With vdW-DF3-opt2, we obtain for GaBP2 [R3m, no. 160] an effective mass of electrons of 0.37 m₀.
Calculations on TiSiO4 [Cmmm, no. 65] with MGGAC yield an effective mass of electrons of 0.95 m₀.
With rev-vdW-DF2, we obtain for MgBi2Te4 [R-3m, no. 166] an effective mass of electrons of 0.12 m₀.
Calculations on InRhF6 [R-3] with r²SCAN yield an effective mass of electrons of 2.20 m₀.
Calculations on CH6N4O4 [P21/c, no. 14] (under 4 GPa pressure) with PBEsol+D3 (remark: doubtful) yield an effective mass of electrons of 3.31 m₀.
With r²SCAN, we obtain for Cs3SO4Cl [P-43m, no. 215] an effective mass of electrons of 0.49 m₀.
With PBEsol, we obtain for Tl2NaLaF6 [I4/m, no. 87] an effective mass of electrons of 0.51 m₀.
Calculations on monoclinic AlNbO4 (uniaxial [010] strain of +1.6%, laterally clamped) with r2SCAN+rVV10 (remark: doubtful) yield an effective mass of electrons of 1.35 m₀.
Calculations on BaHSeI [P63mc] with MS-B86bl yield an effective mass of electrons of 0.81 m₀.
With SCAN, we obtain for AgYS2 [R3m, no. 160] an effective mass of electrons of 0.60 m₀.
With PBEsol, we obtain for MgCd2Zn3Te6 [Pmm2, no. 25] an effective mass of electrons of 0.09 m₀.
Calculations on MgV2S4 [Pnnm, no. 58] with PBEsol (remark: doubtful) yield an effective mass of electrons of 0.86 m₀.
With r2SCAN+rVV10, we obtain for SiC2O4 [C2/c] (remark: doubtful) an effective mass of electrons of 3.12 m₀.
With rev-vdW-DF2, we obtain for As2Se3 [P-3m1, no. 164] an effective mass of electrons of 0.11 m₀. As measured, As2Se3 (phase not stated) has an electron mass of 0.36 m_e.
Calculations on C34H16 [P21/c, no. 14] (-2.25% biaxial (001) strain at constant perpendicular cell length) with HSE06+D3 yield an effective mass of electrons of 1.14 m₀.
Calculations on C7H6N4Te3 [P-1, no. 2] with rVV10 yield an effective mass of electrons of 0.99 m₀.
Calculations on NaAg3HfTe4 [P-43m, no. 215] with AM05 yield an effective mass of electrons of 0.54 m₀.
With PBEsol, we obtain for In2S3 [R-3c, no. 167] (-1% uniaxial strain parallel to [11-20]) an effective mass of electrons of 0.07 m₀.
Calculations on Zr2N2O [I4/mmm] with SCAN+rVV10 (remark: doubtful) yield an effective mass of electrons of 0.37 m₀.
With r²SCAN, we obtain for ScAgZrSe4 [Imma, no. 74] an effective mass of electrons of 0.27 m₀.
With r2SCAN+D3(BJ), we obtain for SO3 [P21/c, no. 14] (+2% uniaxial strain parallel to [001]) an effective mass of electrons of 0.80 m₀.
Calculations on ordered Sn0.25Si0.75O2 [C2, no. 5] (biaxial ε_∥ = +3%, (001) plane) with r²SCAN yield an effective mass of electrons of 0.75 m₀.
Calculations on MgPb3Se2Te2 [R3m, no. 160] (-3% biaxial (10-10) strain at constant perpendicular cell length) with PBEsol (remark: doubtful: the gap is so narrow that the bands may be inverted) yield an effective mass of electrons of 0.19 m₀.
With r2SCAN+rVV10, we obtain for C4H6Cl10Si4 [P-1, no. 2] (under 2 GPa pressure) an effective mass of electrons of 1.78 m₀.
With r²SCAN, we obtain for Rb2NaFeBr6 [Fm-3m] (on the lattice of Cs2NaFeBr6) (remark: doubtful) an effective mass of electrons of 3.01 m₀.
Calculations on ZrO2 [P42/nmc] (+1.5% shear strain between [100] and [001]) with rSCAN yield an effective mass of electrons of 0.83 m₀.
Calculations on Xe [Im-3m] with TASK yield an effective mass of electrons of 0.47 m₀.
Calculations on KAg2AsCl6 [R-3, no. 148] with r²SCAN yield an effective mass of electrons of 1.17 m₀.
With HSE06, we obtain for RbK5P2 [P3m1] an effective mass of electrons of 0.17 m₀.
With AM05, we obtain for Al2Ga3N3As2 [C2, no. 5] an effective mass of electrons of 0.12 m₀.
Calculations on Ge6SnSi3C6 [Pm, no. 6] (biaxial ε_∥ = +2%, (001) plane) with PBEsol (remark: doubtful: the gap is so narrow that the bands may be inverted) yield an effective mass of electrons of 0.43 m₀.
With TASK, we obtain for ordered Sr0.5Ca0.5O [R-3m, no. 166] (+2% biaxial (0001) strain at constant perpendicular cell length) an effective mass of electrons of 0.58 m₀.